DFT results

Within r2SCAN, Ti<sub>5</sub>SiSb<sub>2</sub>H<sub>2</sub> (space group I4/mcm) is found to have a ρ of 6.04 g/cm³, an E<sub>coh</sub> per atom of 4.45 eV/atom and a Fermi-level density of states of 0.583 per eV per atom.
FeAlB (space group I41/amd) was studied in r2SCAN, where its ρ equals 5.15 g/cm³, its energy relative to competing phases equals 100 meV atom⁻¹, its E<sub>coh</sub> per atom equals 4.99 eV/atom and its Fermi-level density of states equals 0.20 per eV per atom.
Within r2SCAN, Be<sub>2</sub>Ni (space group P6<sub>3</sub>/mmc) is found to have a K<sub>0</sub> of 173 GPa.
Within r²SCAN+rVV10, BeHg<sub>3</sub>S<sub>4</sub> (space group P4<sub>2</sub>/mcm) is found to have a magnetic moment per atom of 0.00 μB/atom.
Ga<sub>2</sub>LaP<sub>3</sub> (space group P3m1) (no spin) was studied in r²SCAN+rVV10, where its ρ equals 4.55 g/cm³, its E<sub>coh</sub> per atom equals 4.33 eV/atom and its Fermi-level density of states equals 0.161 per eV per atom.
SiSe<sub>2</sub> (space group I-42d) was studied in r2SCAN, where its shear modulus G equals 17 GPa and its E-modulus equals 42 GPa.
Within r²SCAN+U, FeMoO₃ (space group C2/m, no. 12) is found to have a shear modulus G of 51 GPa and an E-modulus of 137 GPa.
Within r²SCAN+U, TiCuO<sub>2</sub> (space group C2/m) is found to have an enthalpy of formation of -2.19 eV/atom.